First-principles data

Task: estimate the MACE-MPA-0 (machine-learned potential) result for a (001)-oriented orthorhombic TiCoGa2 surface (Cmcm) (6.2 Å thick).
Answer: surface energy 1.69 J/m2

Task: estimate the HSEsol result for the (100) surface of TiAl6 (C2/m) (9.5 Å film) (remark: doubtful: it includes the strain energy of another functional's geometry).
Answer: surface energy 1.09 J/m2

Q: What does DFT-HSE06 give for a (110)-oriented monoclinic Fe5Pt4Pd surface (P2/m) (9.2 Å thick) (remark: doubtful: it includes the strain energy of another functional's geometry)?
A: The surface energy is 1.96 J/m2.

Task: estimate the DFT-HSE06 result for a (100)-oriented tetragonal ScPt2Zn surface (I-4m2) (5.7 Å thick) (remark: doubtful: it includes the strain energy of another functional's geometry).
Answer: surface energy 1.83 J/m2

Task: estimate the PET-MAD-S 1.6 (machine-learned potential) result for a (101)-oriented tetragonal Zr4ZnGa surface (P4/mcc) (8.2 Å thick).
Answer: surface energy 1.80 J/m2

Q: What does DFT-r2SCAN give for the (100) surface of SnGeSSe (Pmmn) (9.9 Å film) (remark: doubtful: it includes the strain energy of another functional's geometry)?
A: The surface energy is 0.35 J/m2.

Q: What does SCAN+rVV10 give for a (100)-oriented tetragonal LaAg2Si2 surface (I4/mmm) (8.5 Å thick) (remark: doubtful: it includes the strain energy of another functional's geometry)?
A: The surface energy is 1.56 J/m2.

Task: estimate the DFT (LDA) result for a (110)-oriented monoclinic Ba4SbBr5 surface (C2/m) (9.5 Å thick) (remark: doubtful: it includes the strain energy of another functional's geometry).
Answer: surface energy 0.32 J/m2

Q: What does DFT-HSE06 give for a (11-20)-oriented dhcp iron monohydride surface (P63/mmc) (6.5 Å thick) (remark: doubtful: it includes the strain energy of another functional's geometry)?
A: The surface energy is 1.35 J/m2.

Task: estimate the PET-OMAD-S (machine-learned potential) result for a (101)-oriented tetragonal CaIr2Zn4 surface (I4/mmm) (8.2 Å thick).
Answer: surface energy 1.51 J/m2

Q: What does EAM (force field) give for a (110)-oriented tetragonal WMoPt4 surface (P4/mmm) (7.8 Å thick)?
A: The surface energy is 2.26 J/m2.

Q: What does r2SCAN+rVV10 give for the (100) surface of Y2RhNiAl (Imm2) (6.2 Å film)?
A: The surface energy is 1.64 J/m2.

Q: What does DFT-HSE06 give for a (010)-oriented monoclinic YPt2In surface (P21/m) (4.4 Å thick) (remark: doubtful: it includes the strain energy of another functional's geometry)?
A: The surface energy is 1.09 J/m2.

Q: What does DFT-r2SCAN give for a (110)-oriented tetragonal Ag4Al surface (I4/m) (9.0 Å thick)?
A: The surface energy is 1.16 J/m2.

Q: What does HSEsol give for a (101)-oriented tetragonal Sc3Ru2Pt surface (P4/mmm) (12.2 Å thick) (remark: doubtful: it includes the strain energy of another functional's geometry)?
A: The surface energy is 2.36 J/m2.

Q: What does HISS give for the (010) surface of Ba2BiNbO6 (C2/m) (12.0 Å film) (remark: doubtful: it includes the strain energy of another functional's geometry)?
A: The surface energy is 0.46 J/m2.

Task: estimate the PET-OMat-S (machine-learned potential) result for a (11-20)-oriented rhombohedral GdTlSe2 surface (R-3m) (4.1 Å thick).
Answer: surface energy 0.38 J/m2

Task: estimate the DFT (LDA) result for the (001) surface of PbF3 (Fm-3m) (4.5 Å film) (remark: doubtful: it includes the strain energy of another functional's geometry).
Answer: surface energy 0.29 J/m2

Task: estimate the PET-OMat-S (machine-learned potential) result for a (010)-oriented monoclinic Fe3PdNi6 surface (P21/m) (8.1 Å thick).
Answer: surface energy 1.86 J/m2

Q: What does DFT-r2SCAN give for a (101)-oriented tetragonal V5Mo4Rh surface (P4/mmm) (11.9 Å thick)?
A: The surface energy is 3.14 J/m2.

Task: estimate the DFT-r2SCAN result for the (100) surface of Fe5Ni7 (C2/m) (15.8 Å film).
Answer: surface energy 2.52 J/m2

Task: estimate the DFT-PBEsol result for a (11-20)-oriented trigonal MgCd3SeTe3 surface (P3m1) (6.8 Å thick).
Answer: surface energy 0.28 J/m2

Q: What does EAM (force field) give for a (10-10)-oriented hexagonal FeCo5 surface (P-62m) (7.4 Å thick)?
A: The surface energy is 2.21 J/m2.

Q: What does DFT-r2SCAN give for a (001)-oriented monoclinic Ti2V3C4 surface (C2/m) (6.3 Å thick)?
A: The surface energy is 2.39 J/m2.